Computed values

Compound & Symmetry & Case & Theory & Remark & Result \\
\hline
monoclinic Ba₂Mg₃F₁₀ & No. 12 & lithium at the magnesium position, site 4i at 0.32 0 0.98 & r²SCAN with HSE06 band edges & further charges may be stable & transition level above valence band (0/-1) 2.76 eV; transition level below conduction band (0/-1) 6.73 eV \\
monoclinic AgZnGaS₃ & No. 8 & vacancy on the sulfur sublattice, site 2a at 0.5 0 0.7 & DD-RSH-CAM & further charges may be stable & transition level above valence band (+2/0) 0.80 eV; transition level below conduction band (+2/0) 1.66 eV \\
argyrodite Ag₈GeS₆ & - & fluorine at the sulfur position, site 4a at 0.24 0.73 0.11 & r²SCAN with HSE06 band edges & - & transition level above valence band (+1/0) 1.52 eV; transition level below conduction band (+1/0) 0.01 eV \\
monoclinic CaZn₃O₄ & No. 8 & lithium at the calcium position & r²SCAN with HSE06 band edges & - & transition level above valence band (0/-1) 1.23 eV; transition level below conduction band (0/-1) 1.79 eV \\
orthorhombic magnesium diselenite (MgSe₂O₅) & No. 60 & nitrogen at the oxygen position, site 4c at 0 0.43 0.25 & DFT-HSE06 & - & transition level above valence band (0/-1) 1.40 eV; transition level below conduction band (0/-1) 3.00 eV \\
trigonal BaMg₂P₂ & No. 164 & aluminum at the magnesium position & DFT-HSE06 & - & transition level above valence band (+1/0) 1.76 eV; transition level below conduction band (+1/0) 0.03 eV \\
InGaZnO4 & P2/m & Li on Zn's site next to Li on Zn's site, an ordered alloy & PBE0 & - & transition level above valence band (-1/-2) 1.62 eV \\
monoclinic BaW₂TeO₉ & No. 4 & lanthanum at the barium position & r²SCAN with HSE06 band edges & further charges may be stable & transition level above valence band (+1/0) 3.64 eV; transition level below conduction band (+1/0) 0.97 eV \\
perovskite calcium zirconium sulfide & No. 62 & nitrogen at the sulfur position, site 4c at 0.46 0.25 0.63 & DFT-HSE06 & - & transition level above valence band (+3/-1) 0.55 eV; transition level below conduction band (+3/-1) 1.48 eV \\
Li8Nb2O9 & P-1 & Gd on Li's site, site 2i at 0.29 0.63 0.05 & DFT-HSE06 & 4f levels left out & transition level above valence band (+2/+1) 3.90 eV; transition level below conduction band (+2/+1) 1.04 eV; transition level above valence band (+1/0) 4.21 eV; transition level below conduction band (+1/0) 0.73 eV \\
ferroelectric orthorhombic hafnium oxide & - & lutetium at the hafnium position & DFT-HSE06 & - & transition level above valence band (0/-1) 0.57 eV; transition level below conduction band (0/-1) 5.51 eV \\
β-Ga2O3 & C2/m & Ga vacancy, site 4i at 0.09 0 0.29 & r²SCAN with HSE06 band edges & further charges may be stable & transition level above valence band (-2/-3) 2.02 eV; transition level below conduction band (-2/-3) 2.16 eV \\
4H-silicon carbide & - & nitrogen interstitial complexed with chlorine at the carbon position & DFT-r2SCAN & Cl_C–N_i(+2) is lower with its parts further apart & transition level above valence band (+2/0) 1.51 eV \\
monoclinic HZO (HfZrO₄) & No. 7 & tungsten at the hafnium position complexed with gallium at the hafnium position, an ordered alloy & DFT-HSE06 & a level of Ga_Hf–W_Hf may be missing & transition level above valence band (-1/-2) 4.78 eV; transition level below conduction band (-1/-2) 0.81 eV \\
triclinic C₁₈H₁₂Lu₂O₁₄ & No. 2 & sulfur at the oxygen position, site 2i at 0.25 0.99 0.61 & r²SCAN+rVV10 with HSE06 band edges & - & transition level above valence band (+1/0) 0.81 eV; transition level below conduction band (+1/0) 3.52 eV \\
orthorhombic BeSeO₃·H₂O & No. 19 & sulfur at the oxygen position, site 4a at 0.21 0.83 0.88 & DFT-HSE06 & further charges may be stable & transition level above valence band (+2/0) 1.00 eV; transition level below conduction band (+2/0) 5.58 eV; transition level above valence band (0/-1) 5.38 eV; transition level below conduction band (0/-1) 1.20 eV; transition level above valence band (-1/-2) 5.76 eV; transition level below conduction band (-1/-2) 0.82 eV \\
cubic In₇GaP₈ & No. 216 & hydrogen interstitial & DD-RSH-CAM & - & transition level above valence band (+1/-1) 1.33 eV; transition level below conduction band (+1/-1) 0.13 eV \\
Ga7BN8 & Cm & Si on Ga's site, site 2a at 0.52 0 0.0 & r²SCAN with HSE06 band edges & - & transition level above valence band (+1/0) 3.37 eV; transition level below conduction band (+1/0) 0.03 eV \\
monoclinic BiInS₃ & No. 11 & vacancy on the sulfur sublattice, site 2e at 0.75 0.25 0.48 & DFT-HSE06 & further charges may be stable & transition level above valence band (+2/0) 1.09 eV; transition level below conduction band (+2/0) 0.87 eV \\
double perovskite La₂MgGeO₆ & - & vacancy on the magnesium sublattice & DD-RSH-CAM & further charges may be stable & transition level above valence band (+4/+2) 1.33 eV; transition level below conduction band (+4/+2) 5.77 eV; transition level above valence band (+2/-2) 1.89 eV; transition level below conduction band (+2/-2) 5.21 eV \\
CdI2-type zirconium diselenide & - & manganese at the zirconium position & DFT-HSE06 & - & transition level above valence band (0/-1) 0.30 eV; transition level below conduction band (0/-1) 0.66 eV \\
Zr2SeS3 & C2/m & Al on Zr's site, site 4i at 0.25 0 0.12 & r²SCAN+rVV10 with HSE06 band edges & further charges may be stable & transition level above valence band (0/-1) 0.18 eV; transition level below conduction band (0/-1) 1.16 eV \\
tetragonal MgCdSi₂As₄ & No. 82 & vacancy on the arsenic sublattice & DFT-HSE06 & - & transition level above valence band (+3/+2) 0.13 eV; transition level below conduction band (+3/+2) 1.75 eV; transition level above valence band (+2/+1) 0.18 eV; transition level below conduction band (+2/+1) 1.71 eV; transition level above valence band (+1/0) 0.71 eV; transition level below conduction band (+1/0) 1.18 eV \\
zinc-blende gallium arsenide & No. 216 & nitrogen at the arsenic position complexed with nitrogen at the arsenic position & DFT-r2SCAN & at or just beyond a band edge in HSE06 & transition level above valence band (0/-2) 1.20 eV \\